DFT results

Crystal; Theory; Remark; Shortest adatom–As bond length at the saddle point of the hop with the lowest activation energy [Å]; Adatom z coordinate at the saddle point of the easiest hop, with the clean surface's topmost atom at z = 0 [Å]; Bader charge at the saddle point of the lowest-barrier hop [e]; Magnitude of the adatom's Hirshfeld spin moment at the transition state of the lowest-barrier hop [μ_B]
P/InAs(110) (single adatom, bare surface); r2SCAN+rVV10; probably depends on the cell's size; 2.45; -0.07; -0.43; 0.29